At the r2SCAN ΔSCF on r2SCAN+rVV10 geometries level, an F atom (bonded to C; F-C 1.32 Å; one of 2 alike) of intact adsorbed hexafluoroacetylacetone (enol) on clean monoclinic HfO₂(001) surface (coverage 0.95 per nm²) (remark: its lab check passed, but had no case like this; the surface is metastable, as it has a lower form; at best metastable, as a reacted form is lower; a bond of the surface opens) shows a F 1s core ionization energy (relative to the vacuum level of the surface with no adsorbate, calibrated using one experimental peak) of 694.29 eV.